formula  functional  remark  result
Ba2HfS4(001) [I4/mmm] covered by Ti2AlC(0001) [P63/mmc]  r²SCAN+rVV10 with HSE06 band edges  this method failed a lab check: a barrier's change between two metals on one substrate  n-type Schottky barrier height -1.39 eV; p-type Schottky barrier height 3.01 eV
Au(001)/Al2SiO5(001) (andalusite type)  r²SCAN+rVV10 with HSE06 band edges  -  n-type Schottky barrier height 4.03 eV
Te(10-10) [P3121] covered by Rh(110) [Fm-3m]  r²SCAN+rVV10 with HSE06 band edges  this method failed a lab check: a barrier's change between two metals on one substrate  n-type Schottky barrier height 0.19 eV; p-type Schottky barrier height 0.22 eV
film of Mo on ZnO(10-10)  r²SCAN with HSE06 band edges  this method failed its lab check  n-type Schottky barrier height -0.04 eV; p-type Schottky barrier height 2.54 eV
film of WGe2 on AlN(0001)  r²SCAN with HSE06 band edges  this method failed its lab check  n-type Schottky barrier height 3.12 eV; p-type Schottky barrier height 2.49 eV
Re(0001)/SnO2(100) (rutile type)  r²SCAN+rVV10 with HSE06 band edges  the interface didn't stay intact  n-type Schottky barrier height -0.66 eV
film of Cr on N-terminated diamond(110)  r²SCAN with HSE06 band edges  this method failed its lab check  n-type Schottky barrier height 2.35 eV; p-type Schottky barrier height 2.94 eV
Ga2AsP(112) [P-4m2] [zincblende (110)] covered by Ti2AlC(0001) [P63/mmc]  r²SCAN+rVV10 with HSE06 band edges  this method failed a lab check: a barrier's change between two metals on one substrate  n-type Schottky barrier height 0.86 eV; p-type Schottky barrier height 0.90 eV
Ba4Sb2O(001) [I4/mmm] covered by Ti2AlC(0001) [P63/mmc]  r²SCAN+rVV10 with HSE06 band edges  this method failed a lab check: a barrier's change between two metals on one substrate  n-type Schottky barrier height -0.15 eV; p-type Schottky barrier height 1.11 eV
film of V on F-terminated diamond(110)  r²SCAN with HSE06 band edges  this method failed its lab check  n-type Schottky barrier height 1.32 eV; p-type Schottky barrier height 3.98 eV
film of YGa6 on InAlAs2(001)  r²SCAN with HSE06 band edges  this method failed its lab check  n-type Schottky barrier height 0.11 eV; p-type Schottky barrier height 1.25 eV
TiAl(101)/ZnO(10−10) (wurtzite type)  r²SCAN+rVV10 with HSE06 band edges  -  n-type Schottky barrier height -0.51 eV
film of ScNiGa2 on diamond(001)  r²SCAN with HSE06 band edges  this method failed its lab check  n-type Schottky barrier height 3.94 eV; p-type Schottky barrier height 1.36 eV
Fm-3m Co(100) on F-43m GaP(100)  r²SCAN+rVV10 with HSE06 band edges  this method failed a lab check: a barrier's change between two metals on one substrate  n-type Schottky barrier height 1.69 eV; p-type Schottky barrier height 0.52 eV
NbRh on Ge(111)  r²SCAN with HSE06 band edges  this method failed its lab check  n-type Schottky barrier height 0.45 eV; p-type Schottky barrier height 0.20 eV
Ge2Sb2Te5(0001) [P-3m1] covered by Cu3Al(001) [Pmmn]  r²SCAN+rVV10 with HSE06 band edges  this method failed a lab check: a barrier's change between two metals on one substrate  n-type Schottky barrier height 0.03 eV; p-type Schottky barrier height 0.30 eV
film of NbGe2 on In2AsP(001)  r²SCAN with HSE06 band edges  this method failed a lab check: a barrier's change between two contacts on one III–V crystal; this method failed a lab check: a barrier's change between two nitrides or other such compounds on Si or Ge  n-type Schottky barrier height 0.03 eV; p-type Schottky barrier height 0.72 eV
film of RuB2 on Ge(001)  r²SCAN with HSE06 band edges  this method failed its lab check  n-type Schottky barrier height 0.54 eV; p-type Schottky barrier height 0.11 eV
amorphous Ga0.8Ti0.2O1.16N0.29–SiGe3 interface  r²SCAN with hybrid band edges  a learned potential made the glass; this method failed its lab check  conduction band step from SiGe3 to Ga0.8Ti0.2O1.16N0.29 0.581 eV; valence band step from Ga0.8Ti0.2O1.16N0.29 to SiGe3 2.89 eV
I4/mmm Mn3Ga(001) on F-43m AlP(100)  r²SCAN+rVV10 with HSE06 band edges  this method failed a lab check: a barrier's change between two metals on one substrate  n-type Schottky barrier height 0.91 eV; p-type Schottky barrier height 1.36 eV
film of CaSi2 on Ge(110)  r²SCAN with HSE06 band edges  -  n-type Schottky barrier height 0.80 eV; p-type Schottky barrier height -0.15 eV
film of WB2 on GaP(001)  r²SCAN with HSE06 band edges  this method failed its lab check  n-type Schottky barrier height 1.06 eV; p-type Schottky barrier height 1.18 eV
film of Zn on AlN(0001)  r²SCAN with HSE06 band edges  this method failed its lab check  n-type Schottky barrier height 2.12 eV; p-type Schottky barrier height 3.48 eV
P-3m1 TiTe2(0001) on P-3m1 MgBe2N2(0001)  r²SCAN+rVV10 with HSE06 band edges  this method failed a lab check: a barrier's change between two metals on one substrate  n-type Schottky barrier height 4.77 eV; p-type Schottky barrier height 0.66 eV
amorphous Y0.8Nb0.2O1.7–GaN interface  r²SCAN with hybrid band edges  a learned potential made the glass; this method failed a lab check: barrier for electrons  conduction band step from GaN to Y0.8Nb0.2O1.7 1.301 eV
Pd(001)/SrF2(110) (fluorite type)  r²SCAN+rVV10 with HSE06 band edges  -  n-type Schottky barrier height 4.46 eV
R-3m MoB2(01-12) on P-6m2 InSe(0001)  r²SCAN+rVV10 with HSE06 band edges  this method failed a lab check: a barrier's change between two metals on one substrate  n-type Schottky barrier height -0.11 eV; p-type Schottky barrier height 1.21 eV
film of Ni3B on Si(001)  r²SCAN with HSE06 band edges  this method failed its lab check  n-type Schottky barrier height 0.53 eV; p-type Schottky barrier height 0.58 eV
film of Ta3B4 on c-BN(001)  r²SCAN with HSE06 band edges  this method failed its lab check  n-type Schottky barrier height 3.01 eV; p-type Schottky barrier height 2.77 eV
film of AuPb2 on AlN(000-1)  r²SCAN with HSE06 band edges  this method failed its lab check  n-type Schottky barrier height 3.85 eV; p-type Schottky barrier height 1.76 eV
TiN(001)/Sb2O3(100) (valentinite type)  r²SCAN+rVV10 with HSE06 band edges  -  n-type Schottky barrier height -0.01 eV
film of YB12 on 6H-SiC(000-1)  r²SCAN with HSE06 band edges  this method failed its lab check  n-type Schottky barrier height 1.38 eV; p-type Schottky barrier height 1.53 eV